formula & symmetry & functional & result \\
\hline
C$_{12}$H$_8$Cl$_2$N$_2$O$_5$ & P$\bar{1}$ & r²SCAN+rVV10 shifted to the HSE06 gap & refractive index at 589 nm at 46° to the c axis 1.54; refractive index at 589 nm in a direction 33° from the a axis 2.02; index of refraction at 589 nm along a principal axis tilted 23° from b 2.09 \\
Na$_2$Ga$_2$Te$_3$Se & C2 & r²SCAN+rVV10 shifted to the HSE06 gap & refractive index at 589 nm in a direction 11° from the a axis 2.68; b-axis refractive index at 589 nm 2.75; refractive index at 589 nm at 23° to the c axis 2.79 \\
RbTl$_2$MgF$_5$ & Immm & r²SCAN shifted to the HSE06 gap & real part of the refractive index for E ∥ a at 589 nm 1.83; b-axis refractive index at 589 nm 1.80; refractive index along the c axis at 589 nm 1.74 \\
KFe$_3$F$_9$ & Amm2 & r²SCAN+U shifted to the HSE06 gap & real part of the refractive index for E ∥ a at 589 nm 1.54; b-axis refractive index at 589 nm 1.67; refractive index along the c axis at 589 nm 1.58 \\
Rb$_2$AgCuCl$_4$ & Fddd & r²SCAN+rVV10 shifted to the HSE06 gap & real part of the refractive index for E ∥ a at 589 nm 1.74; b-axis refractive index at 589 nm 1.73; refractive index along the c axis at 589 nm 1.71 \\
ZnIn$_2$F$_4$ & P2$_1$/m & r²SCAN+rVV10 shifted to the HSE06 gap & refractive index at 589 nm in a direction 26° from the a axis 2.26; refractive index at 589 nm at 20° to the c axis 2.83; b-axis refractive index at 589 nm 3.19 \\
RbCuThS$_3$ & Cmcm & r²SCAN+rVV10 shifted to the HSE06 gap & real part of the refractive index for E ∥ a at 589 nm 2.49; b-axis refractive index at 589 nm 2.24; refractive index along the c axis at 589 nm 2.51 \\
CaAl2O(BO3)2 & R32 & r²SCAN shifted to the HSE06 gap & n(E ⊥ c) at 589 nm 1.56; refractive index along the c axis at 589 nm 1.51 \\
Rb(H$_2$Se)(SeH) & Cmc2$_1$ & r²SCAN+rVV10 shifted to the HSE06 gap & real part of the refractive index for E ∥ a at 589 nm 1.95; b-axis refractive index at 589 nm 1.93; refractive index along the c axis at 589 nm 1.96 \\
Fr$_3$GeS$_3$ & C2/m & r²SCAN+rVV10 shifted to the HSE06 gap & refractive index at 589 nm in a direction 25° from the a axis 2.12; b-axis refractive index at 589 nm 2.14; refractive index at 589 nm at 50° to the c axis 2.18 \\
KCuHgF$_6$ & P312 & r²SCAN shifted to the HSE06 gap & n(E ⊥ c) at 589 nm 1.64; refractive index along the c axis at 589 nm 1.55 \\
Sr$_4$Nb$_2$O$_9$ & P1 & r²SCAN shifted to the HSE06 gap & refractive index at 589 nm at 18° to the c axis 2.04; index of refraction at 589 nm along a principal axis tilted 51° from b 2.08; refractive index at 589 nm in a direction 24° from the a axis 2.09 \\
NaTlCaBr$_4$ & Imma & r²SCAN+rVV10 shifted to the HSE06 gap & real part of the refractive index for E ∥ a at 589 nm 1.91; b-axis refractive index at 589 nm 1.89; refractive index along the c axis at 589 nm 1.89 \\
Bi$_6$O$_5$F$_8$ & P1 & r²SCAN shifted to the HSE06 gap+SOC & principal refractive index at 589 nm approximately along b* 2.14; refractive index at 589 nm in a direction 21° from the a axis 2.22; refractive index at 589 nm at 22° to the c axis 2.24 \\
RbFeBP2O8(OH) & P21/c & r²SCAN+U shifted to the HSE06 gap & b-axis refractive index at 589 nm 1.64; real part of the refractive index for E ∥ a at 589 nm 1.66; n(589 nm, E ⊥ ab) 1.68 \\
MgCrAs$_2$O$_7$ & P2$_1$/c & r²SCAN+U shifted to the HSE06 gap & refractive index at 589 nm in a direction 47° from the a axis 1.77; refractive index at 589 nm at 23° to the c axis 1.80; b-axis refractive index at 589 nm 1.82 \\
RbNaPuS$_3$ & P2$_1$/m & r²SCAN+rVV10 shifted to the HSE06 gap & refractive index at 589 nm at 33° to the c axis 2.15; refractive index at 589 nm in a direction 33° from the a axis 2.77; b-axis refractive index at 589 nm 2.81 \\
C$_9$H$_7$FO$_4$ & P$\bar{1}$ & r²SCAN+rVV10 shifted to the HSE06 gap & index of refraction at 589 nm along a principal axis tilted 33° from b 1.47; refractive index at 589 nm at 32° to the c axis 1.87; refractive index at 589 nm in a direction 44° from the a axis 1.99 \\
Pb$_3$O$_2$(SO$_4$) (dibasic lead sulfate) & Cmcm & r²SCAN+rVV10 shifted to the HSE06 gap & real part of the refractive index for E ∥ a at 589 nm 2.03; b-axis refractive index at 589 nm 2.05; refractive index along the c axis at 589 nm 2.07 \\
C2H3Cl3 & Pnma & r²SCAN+rVV10 shifted to the HSE06 gap & real part of the refractive index for E ∥ a at 589 nm 1.61; b-axis refractive index at 589 nm 1.71; refractive index along the c axis at 589 nm 1.71 \\
Bi$_2$Mg$_4$O$_9$ & P$\bar{3}$c1 & r²SCAN shifted to the HSE06 gap & n(E ⊥ c) at 589 nm 2.20; refractive index along the c axis at 589 nm 2.11 \\
CaLaFeO$_4$ & I4mm & r²SCAN+U shifted to the HSE06 gap & n(E ⊥ c) at 589 nm 2.17; refractive index along the c axis at 589 nm 2.16 \\
BaBi$_2$O$_6$ & P$\bar{3}$1m & r²SCAN shifted to the HSE06 gap & n(E ⊥ c) at 589 nm 2.10; refractive index along the c axis at 589 nm 2.03 \\
(H3O)In(HPO3)2 & P63mc & r²SCAN+rVV10 shifted to the HSE06 gap & n(E ⊥ c) at 589 nm 1.63; refractive index along the c axis at 589 nm 1.59 \\